Calculated properties

compound  space group  system  functional  remark  result
Cu self-adatom on Cu(111) with 25 at.% Pd in the outermost layer  -  -  transition-state theory on RPBE with r2SCAN+rVV10's prefactor  not checked against measurements; the added element's arrangement is assumed; only a scale, as the barrier is under 3 kT  rate per path of hopping in the easiest direction (250 °C) 1.7e+11 s⁻¹; rate per path of hopping in the easiest direction (400 °C) 2.9e+11 s⁻¹
thermal Mo$_{3}$Si ALD on Si-terminated Mo$_{3}$Si(110) with Mo(N(CH$_{3}$)$_{2}$)4 as the molybdenum precursor and SiH$_{3}$Cl as the subsequent co-reactant  -  doses: 10 Pa for 2 s then 100 Pa for 10 s, with 5 s purges  a mean-field microkinetic model on optB88-vdW//rev-vdW-DF2 (worse than guessing on published processes)  this model missed its lab check; growth from the precursor alone may be false; the model has no sink for the precursor's carbon, so any that stays limits growth; some by-products' volatility is assumed; saturation is unsure, as dense layers rebuild the surface; unlimited, CVD-like growth from an endless supply of gas, off the film's composition, with solid C favoured; the precursor alone deposits more if its residues can form a compound  net Mo growth per cycle (200 °C) 0.66 atoms/nm²; net Si growth per cycle (200 °C) 1.3 atoms/nm²
third transition state in the aqueous cleavage of the Si-O bond of SiF3-OSi(OH)2F (a cluster model of SiO2) by water  -  3 further explicit waters, in pure water, associative path; at this point: H transfer  B3LYP-D4/C-PCM  -  Si-O distance (bond to the leaving group) 1.906 Å; magnitude of the imaginary frequency 306 cm-1
Rh self-diffusion along the coincidence interface of Rh(111) with O-terminated α-quartz SiO2(0001)  -  periodic interface cell with 13:4 surface cells, 13.9° between the lattices, SiO$_{2}$ strain -1.5% × -1.5%  RPBE  the same calculation in r2SCAN missed its lab check; an idealized interface; metastable, as the host can rebuild around the defect  migration barrier of the Rh self-interstitial (along [-101]) 1.83 eV; migration barrier of the Rh self-interstitial (along [1-21]) 1.83 eV
amorphous SiO$_{2}$ surface bearing 4.1 OH groups per nm²  -  reaction O-H* + MoOF4 → O-MoF4(OH)*, in-plane cell area 1.45 nm², pressure of the gas 10 Pa  transition-state theory on rev-vdW-DF2//r2SCAN+rVV10  this method missed its lab check on sticking probabilities; one patch of a glass that a learned potential made; the product can fall back, so it assumes a further step that takes 1 s; the slab has a lower form; with estimated vibrations  log10 of the net rate per site in s⁻¹, ignoring competing reactions (150 °C) -10.6; log10 of the net rate per site in s⁻¹, ignoring competing reactions (250 °C) -11.2; log10 of the net rate per site in s⁻¹, ignoring competing reactions (350 °C) -11.7; log10 of the net rate per site in s⁻¹, ignoring competing reactions (450 °C) -12.0
amorphous phase of Al$_{2}$SiO$_{5}$  -  reaction Si-O + NH3 → Si-NH2 + H-O of one molecule with one Si-O bond, at a representative 1.66 Å Si–O bond, with the attacked Si coordinated by 4 O, and the leaving O by 1 Si and 2 Al at 106° and 116° to that bond  r2SCAN+rVV10  a learned potential made the glass; other bonds change too  zero-point correction to the energy of the molecule beside the bond before it reacts (relative to the free gas and the empty glass) 0.19 eV
Ru(0001) surface reaction between an adsorbed hfac ligand and CH$_{3}$CH$_{2}$OH* that produces H(hfac)* and CH$_{3}$CH$_{2}$O*  -  Hhfac: hexafluoroacetylacetone (enol), hfac: hexafluoroacetylacetonate  harmonic transition-state theory on rev-vdW-DF2  this method missed its lab check on barriers; no saddle was found on the path  log10 of the backward rate constant in s⁻¹ (300 °C, per site at unit coverages) 10.2
WOCl → WCl + O (gas phase)  -  -  PBE0-D3(BJ)//ωB97X-D3(BJ)  not checked against measurements  bond dissociation energy at 0 K 7.34 eV
bare W(110) slab  -  Mo(CO)6 adsorbed on a full inhibitor layer of CF3COOH (bound by CF3COOH → C2OF3* + O* + ½ H2; 3.4 per nm²), less one molecule per cell,, 1.48 nm² periodic slab model  transition-state theory on optB88-vdW//r2SCAN+rVV10  not checked against measurements; the adsorbed precursor has a lower state, perhaps behind a barrier; with estimated vibrations  Arrhenius activation energy of molecular desorption (250 °C) 1.02 eV; log10 of the rate constant of molecular desorption in s⁻¹ (150 °C) 7.4; log10 of the rate constant of molecular desorption in s⁻¹ (250 °C) 9.7; log10 of the rate constant of molecular desorption in s⁻¹ (350 °C) 11.3
clean NiSi(010) (Pnma setting, b the shortest axis)  -  W atom (bonded to O and 4 Cl, and to Si and Ni of the surface) of intact adsorbed WOCl4, θ = 0.89 nm⁻²  r2SCAN ΔSCF on r2SCAN+rVV10 geometries  its lab check passed, but had no case like this; the thin slab distorts; the surface is metastable, as it has a lower form; its calibration, in a metal, may not carry over; at best metastable, as a reacted form is lower; less sure for a transition metal in a compound  core-level W 4f7/2 binding energy (from the Fermi level, calibrated to one measured line) 32.66 eV
Hf$_{2}$GaSb$_{3}$  P$\bar{4}$m2  after r2SCAN structural relaxation  PBEsol + Boltzmann transport with a constant mean free path  the same calculation in r2SCAN missed its lab check; the mean Hall coefficient's sign depends on the scattering that is assumed; so anisotropic that a polycrystal's value can lie far from the mean  ordinary weak-field Hall coefficient at 295 K (negative if electron-like) (field along a) 0.173 ×10⁻¹⁰ m³/C; ordinary weak-field Hall coefficient at 295 K (negative if electron-like) (field along c) 2.22 ×10⁻¹⁰ m³/C; ordinary weak-field Hall coefficient at 295 K (negative if electron-like) (averaged over directions) 0.856 ×10⁻¹⁰ m³/C
Cp adsorbed on Co/Si-terminated CoSi2(110)  -  -  RPBE//rev-vdW-DF2  the same calculation in rev-vdW-DF2 missed its lab check  formation energy (against CH4(g) and H2(g)) 6.56 eV
silyl-transfer reaction HfI$_{4}$ + Si$_{2}$H$_{6}$ → Hf(SiH$_{3}$)I$_{3}$ + SiH$_{3}$I in the gas phase  -  -  PBE0-D3(BJ)//ωB97X-D3(BJ)  not checked against measurements  reaction enthalpy at 298 K 111.7 kJ/mol
m-phase HfO$_{2}$ (P21/c) containing calcium at 6.25% and molybdenum at 6.25% of all cations  -  unstressed, disorder represented by a single Hf$_{28}$Ca$_{2}$Mo$_{2}$O$_{64}$ quasirandom cell  HSE06 on r2SCAN+rVV10 geometries  not checked against measurements  energy relative to the polar Pca21 phase -52.3 meV per formula unit
zincblende AlSb  -  P incorporated on the Al sublattice, electrically neutral  r²SCAN  -  displacement of P from the lattice site 0.00 Å
TaN(001)/a-Al$_{2}$O$_{3}$/TaN(001) stack with 4.8 extra O atoms per nm²  -  Ta atom (bonded to 6 N at 2.15 to 2.27 Å; 4.4 Å into the electrode from the electrode's outer plane) in a stack  PBEsol ΔSCF on r2SCAN geometries  atoms' shifts narrowly missed their lab check; one small model of the interface; the stack has a lower, rebuilt form  difference of the Ta 4f binding energy from that of gaseous TaF5 (the solid's counted from the Fermi level, and the gas's from the vacuum level) -11.27 eV; core-level Ta 4f binding-energy shift (relative to the mean line inside the electrode) 0.01 eV; initial-state part of the Ta 4f shift (relative to the mean line inside the electrode) 0.01 eV; final-state (screening) part of the Ta 4f shift (relative to the mean line inside the electrode) 0.00 eV
WF$_{2}$(a) → WF(a) + F(a) on the Si-terminated (112) face of the tetragonal polymorph of WSi$_{2}$  -  -  r2SCAN+rVV10//rev-vdW-DF2  this method puts whole depositions too far uphill  reaction energy (each species adsorbed separately) -1.45 eV
3C-SiC  F-43m  Na on C's site, charge +3, Na relaxed off the site, no free-carrier scattering, 1e20 defects/cm³  HSE06 (partly with r2SCAN force constants) + T-matrix and Boltzmann transport  the same calculation in r2SCAN missed its lab check on dopants that give free carriers; the defect's scattering is probably a little low; from a small supercell, whose images affect the defect strongly; rough, as an atom is too loosely held to be harmonic  mean phonon-defect scattering rate from the force-constant change alone (2 THz) 610 ns⁻¹; mean phonon-defect scattering rate from the force-constant change alone (3 THz) 37 ns⁻¹; mean phonon-defect scattering rate from the force-constant change alone (4 THz) 22 ns⁻¹; mean phonon-defect scattering rate from the force-constant change alone (6 THz) 77 ns⁻¹; mean phonon-defect scattering rate from the force-constant change alone (8 THz) 150 ns⁻¹; mean phonon-defect scattering rate from the force-constant change alone (12 THz) 150 ns⁻¹
bare Mo(110) versus amorphous SiO2 with 4.1 Si-CH3 per nm²  -  initial uptake of Mo(CO)6 with no inhibitor, precursor at 10 Pa  transition-state theory on rev-vdW-DF2//r2SCAN+rVV10 (no better than guessing on published processes)  this method missed its lab check on sticking probabilities; first steps on ideal surfaces, not a film's selectivity; one patch of a glass that a learned potential made; the slab may have a lower form; this approach missed its lab check on selectivity; uptake on Mo(110) may be too high  log10 of the uptake rate on Mo(110) over that on methylated SiO2 (150 °C) 14.8; log10 of the uptake rate on Mo(110) over that on methylated SiO2 (250 °C) 12.6; log10 of the uptake rate on Mo(110) over that on methylated SiO2 (350 °C) 11.0
Cu native-oxide surrogate, Cu$_{2}$O(100) with 5.6 bridging OH per square nanometer  -  methoxo(methyl)bis(methylcyclopentadienyl)hafnium adsorbed, in-plane cell area 1.43 nm², pressure of the gas 10 Pa  transition-state theory on HSE06-D3(BJ)//r2SCAN+rVV10  not checked against measurements  log10 of the equilibrium fractional coverage by the intact molecule, ignoring reactions (250 °C) -3.6
the gas-phase dissociative ionization e⁻ + TaCl4(OSiH3) → TaCl3(OSiH3) + Cl⁺ + 2 e⁻  -  -  r2SCAN-D4//ωB97X-D3(BJ)  not checked against measurements  thermochemical threshold energy at 0 K 17.01 eV
hydrolytic cleavage of the tin–oxygen bond of the SnO$_{2}$ model compound Sn(OH)$_{3}$-OSn(OH)$_{3}$ by H2O in an aqueous medium  -  hydrolysis in pure H₂O, 4 explicit waters in addition to the reactants  r2SCAN-D4/SMD//B3LYP-D4  this method missed its lab check; the change with temperature is unreliable; the metal has fewer neighbors than in many solids, so may react far more easily than its film; the metal may hold too few waters; ωB97M-V's barriers on metals are below measured ones; forms with a further bridge, which can be much lower, were left out  log10 of the Eyring rate per bond in s⁻¹ (80 °C, in pure water) 6.7; log10 of the Eyring rate per bond in s⁻¹ (160 °C, in pure water) 7.7
hexagonal PtPb  -  after r2SCAN structural relaxation  LAK + Boltzmann transport with a constant mean free path  the same calculation in r2SCAN missed its lab check; the mean Hall coefficient's sign depends on the scattering that is assumed  apparent carrier density from the size of the mean Hall coefficient at 295 K 11.1 ×10²² cm⁻³; Hall mobility at 295 K per nm of mean free path 0.549 cm²/(V s)
Ti$_{2}$N  P4$_{2}$/mnm  Sn incorporated on the N sublattice  PBEsol on r2SCAN geometries  not checked against measurements  solution energy (against bulk Sn and N2) 9.73 eV
2H-WSe2  P63/mmc  Ti on W's site, 2H polytype, at the measured lattice, charge -2  r²SCAN  -  Bader charge of Se (mean over 6 atoms 2.5 Å from the defect's centre) -0.66 e; Bader charge of W (mean over 6 atoms 3.3 Å from the defect's centre) 1.05 e; Bader charge of Se (mean over 3 atoms 4.1 Å from the defect's centre) -0.57 e
wurtzite BeO  P6$_{3}$mc  In incorporated on the Be sublattice, -1 charge state, 1 × 10²⁰ defects per cm³, excluding scattering by free carriers, isotropic average  r2SCAN + T-matrix and Boltzmann transport  this method missed its lab check on dopants that give free carriers; the defect's scattering is probably a little low  lattice thermal conductivity at 300 K (with only the defect's force-constant change) 129 W/(m K)
second transition state for Al–O bond cleavage in Al(OH)$_{2}$(H$_{2}$O)-OAl(OH)$_{2}$(H$_{2}$O) (Al$_{2}$O$_{3}$ cluster model) by HCl in aqueous solution  -  3 further explicit waters, etchant at 1 mol/L, its parts already together, a path on which the metal first binds the new group; at this point: Al-O breaks  B3LYP-D4/C-PCM  -  Al-O distance (bond to the leaving group) 2.819 Å; magnitude of the imaginary frequency 84 cm-1
gas-phase dissociative electron attachment e⁻ + Si(NHtBu) → Si⁻ + NHtBu  -  -  ωB97M-V//ωB97X-D3(BJ)  not checked against measurements  thermochemical threshold energy at 0 K 2.93 eV
wurtzite AlN with 16.7% Ca and 16.7% Ti on the cation sublattice  -  (0001) film, -1% epitaxial strain, one Al$_{32}$Ca$_{8}$Ti$_{8}$N$_{48}$ SQS supercell  r2SCAN+rVV10  not checked against measurements  static permittivity perpendicular to c (at fixed strain) 10.02; static permittivity along c (at fixed strain) 12.43
CoAl  Pm$\bar{3}$m  freestanding (100) thin film (t = 0.71 nm), 5-atomic-layer slab with two Al-terminated surfaces  RPBE on rescaled PBEsol geometries  -  largest atomic magnetic moment 0.60 μB; lowest atomic magnetic moment (negative if opposed to the largest) -0.01 μB; net sum of the atomic magnetic moments (per 5-atom cell) 1.21 μB
B1 MgO with 1 substitutional Be on the Mg sublattice per 16-formula-unit supercell  -  R3m, stress-free, axes a$_{pc}$ ≤ b$_{pc}$ ≤ c$_{pc}$  PBEsol  the same calculation in r2SCAN+rVV10 missed its lab check  soft-mode frequency along a 374 cm-1; soft-mode frequency along b 374 cm-1; soft-mode frequency along c 374 cm-1; soft-mode share of the ionic permittivity along a 0.13; soft-mode share of the ionic permittivity along b 0.13; soft-mode share of the ionic permittivity along c 0.13
α-Al2O3  R-3c  Mn on Al's site, charge -1, 5 unpaired electrons, no free-carrier scattering, 1e20 defects/cm³  PBEsol (partly with r2SCAN force constants) + T-matrix and Boltzmann transport  the same calculation in r2SCAN missed its lab check on dopants that give free carriers; leaves out scattering by the defect's spin or reorientation  mean phonon-defect scattering rate from the mass change alone (2 THz) 0.096 ns⁻¹; mean phonon-defect scattering rate from the mass change alone (3 THz) 0.60 ns⁻¹; mean phonon-defect scattering rate from the mass change alone (4 THz) 2.7 ns⁻¹; mean phonon-defect scattering rate from the mass change alone (6 THz) 45 ns⁻¹; mean phonon-defect scattering rate from the mass change alone (8 THz) 65 ns⁻¹; mean phonon-defect scattering rate from the mass change alone (12 THz) 30 ns⁻¹